Simulation summary

At the r2SCAN level, Sc3Sb2O2 (C2/m) shows an Im ε_inter at ħω = 0.5 eV of 18, an Im ε_inter at ħω = 0.75 eV of 3.8, an Im ε_inter at ħω = 1 eV of 1.7, an Im ε_inter at ħω = 1.25 eV of 4.1, an Im ε_inter at ħω = 1.5 eV of 5.2 and an Im ε_inter at ħω = 2 eV of 9.8.

At the r2SCAN level, ZrRuPtIn (F-43m) shows an Im ε_inter at ħω = 0.5 eV of 39, an Im ε_inter at ħω = 0.75 eV of 24, an Im ε_inter at ħω = 1 eV of 19, an Im ε_inter at ħω = 1.25 eV of 15, an Im ε_inter at ħω = 1.5 eV of 14 and an Im ε_inter at ħω = 2 eV of 22.